DFT results

HfPdAgAl (P$\bar{4}$3m); HSE06; calculated electronic band gap 0.00 eV
zinc-blende MgSe, (001) plane strained biaxially by +1.5%; DSH; calculated electronic band gap 4.40 eV [expt.: unstrained MgSe (zincblende, F-43m): band gap 4.0 eV]
NaAlSSe (R3m); SevenNet-0 (machine-learned potential); G$_{Hill}$ 30.12 GPa; modulus of elasticity (Hill average) 77.17 GPa; c$_{11}$ 110.8 GPa; c$_{12}$ 45.35 GPa; c$_{13}$ 29.46 GPa; c$_{33}$ 101.0 GPa
Ta3W (Immm), +5.4% shear strain between [100] and [010]; HSE12s+SOC; D(E) averaged from about 0.2 eV below to about 0.2 eV above E$_{F}$ 0.799 states/eV per atom; average electron speed at the Fermi level 5.046 10⁵ m/s; strain-induced change in total energy 10.94 meV atom⁻¹; stress in shear 3.666 GPa
CrSiS3 (R-3); PBE0 (remark: not the ground state); net magnetization 0.60 Bohr magnetons per atom
SnPb5Se5Te (P2/m), at 3 GPa; r2SCAN; a 7.471 Å; lattice parameter b 4.315 Å; lattice parameter c 10.57 Å; crystal density 8.170 g/cm^3; average distance from each atom to its closest neighbor 3.018 Å; mean Pb-site bond distance (CN = 6) 3.067 Å
Cr4CP3 (C2), at 12 GPa; PBEsol; D(E) averaged from about 0.4 eV below to about 0.4 eV above E$_{F}$ 0.620 states/eV per atom
TaMo$_{8}$ (I4/mmm), (100) biaxial strain, ε$_{∥}$ = +1.5%, ε$_{⊥}$ = 0; r2SCAN; average distance from each atom to its closest neighbor 2.747 Å; minimum first-shell distance around Ta 2.799 Å; longest Ta–X distance (X = first-shell neighbor) 2.799 Å